{"formula": "alpha-SrGe(PO4)2", "xc": "r²SCAN", "rms displacement of P along the a axis at 298 K [angstrom]": 0.070, "√⟨u_b²⟩ of P at 298 K [angstrom]": 0.059, "298 K rms displacement ⟨u_c²⟩^(1/2) of phosphorus atoms [angstrom]": 0.065, "rms displacement of O along the a axis at 298 K [angstrom]": 0.085, "√⟨u_b²⟩ of O at 298 K [angstrom]": 0.087, "298 K rms displacement ⟨u_c²⟩^(1/2) of oxygen atoms [angstrom]": 0.088}